DFT results

At the PET-OMat-S (machine-learned potential) level, ordered Ba₀.₅Sr₀.₅Au₂ (P6/mmm) shows an incompressibility of 46 GPa.
At the PBEsol level, PdNi₃In₆ (P3m1) shows an incompressibility of 111 GPa.
According to PBEsol, PtCo3 (Fmmm) has an incompressibility of 244 GPa.
According to r2SCAN, ZrTi₃Nb₂Sb₂ (I4mm) has an incompressibility of 132 GPa.
At the SevenNet-0 (machine-learned potential) level, Pb₂Sn₄CdHgTe₈ (Fmmm) shows an incompressibility of 37 GPa.
According to HSE06, Sn₂Si₄CGe₅ (R3) has an incompressibility of 81 GPa.
At the MACE-MPA-0 (machine-learned potential) level, CsHSe (P2₁/m) shows an incompressibility of 12 GPa.
At the PBEsol level, Ta6Mo2W3Co (Immm) shows an incompressibility of 252 GPa.
At the PET-MAD-S 1.6 (machine-learned potential) level, Ra₂LuSbO₆ (Fm3̄m) shows an incompressibility of 121 GPa.
At the MACE-MPA-0 (machine-learned potential) level, BaAg₂SnS₃Se (P1) shows an incompressibility of 31 GPa.
At the SevenNet-l3i5 (machine-learned potential) level, CaIrP (I4₁md) shows an incompressibility of 112 GPa.
At the r2SCAN level, Co₃Ga₂Al₂ (R3̄m) shows an incompressibility of 162 GPa.
According to PET-OMAD-S (machine-learned potential), PdPtGe (P6₃mc) has an incompressibility of 166 GPa.
According to PBEsol, Sn₂Ge₃C (Imm2) has an incompressibility of 69 GPa.
At the PET-OMAD-S (machine-learned potential) level, ordered HfSi₀.₂₅Ge₀.₇₅ (Pm3̄m) shows an incompressibility of 123 GPa.
According to PBEsol, V₄Ru₄Ir₅ (I4/m) has an incompressibility of 313 GPa.
At the SevenNet-l3i5 (machine-learned potential) level, Zn₂GaNO₂ (Cmc2₁) shows an incompressibility of 139 GPa.
According to HSE06, Al₂Te₅ (I4/m) has an incompressibility of 15 GPa.
At the PBEsol level, ScPO₃ (R3m) shows an incompressibility of 92 GPa.
According to EAM (force field), TiTa₄Mo₅ (P4/mmm) has an incompressibility of 210 GPa.
According to PBEsol, Y₃ZnN (Cmcm) has an incompressibility of 78 GPa.
At the PBEsol level, SrRh2SiAs (I4mm) shows an incompressibility of 98 GPa.
According to PET-OMat-S (machine-learned potential), B₂NP (P4̄m2) has an incompressibility of 221 GPa.
According to EAM (force field), Ti₂Ag₅ (I4/mmm) has an incompressibility of 98 GPa.